Calculated properties

r2SCAN+rVV10 run on SiO2 (amorphous, densified), reaction Si-O + NH3 → Si-NH2 + H-O of one molecule with one Si-O bond, at one 1.61 Å bond picked as typical, with the attacked Si bonded to 4 O, and the leaving O to 2 Si at an angle of 148° to the bond, with the molecule beside it, before it reacts (remark: the glass is a bond-switching model) finished: internuclear distance r between the attacked silicon and the leaving oxygen = 1.60 Å, distance from the molecule-derived N to the attacked Si site = 3.13 Å, r(N_mol···H_transferred) = 1.02 Å, distance d(O–H) between the leaving and transferred atoms = 3.13 Å
r2SCAN+rVV10 run on a 3-atom Pt cluster on bare InP(110), lowest form found, including any reaction with the surface (remark: may include a change of the surface itself; an atom lies within the surface; it reacts with the surface, and a lower structure may well be missing) finished: shortest Pt-Pt distance in the cluster = 2.70 Å, nearest-neighbor distance to a surface P atom = 2.29 Å, Bader charge transfer from the cluster to the support (positive when the cluster loses electrons) = -1.31 e, Hirshfeld net spin population N↑ − N↓ of the cluster = 0.0 μB, cluster/support interaction energy with the isolated cluster kept at its adsorbed geometry (positive for attraction) = 13.65 eV
RPBE//r2SCAN+rVV10 run on H-covered AlN(0001), reaction N2H4(g) + H* → N2H3* + H2(g) (exchange with a surface group; the molecule's H atom bonds to the surface group's H atom, and the rest of the molecule stays on the surface) at a surface Al atom, H on three top atoms in four, 1.00 nm² cell (remark: not checked against measurements; other bonds change too) finished: activation barrier for the reverse reaction, starting from the adsorbed products = 0.61 eV
r2SCAN on HSE06 geometries run on α-Al2O3, Ca replacing Al next to an O vacancy, charge +2, spin 1/2, about C1 symmetry finished: summed spin population Σρ(Al) = -0.02 electrons, summed spin population Σρ(Ca) = 0.00 electrons, summed spin population Σρ(O) = 1.02 electrons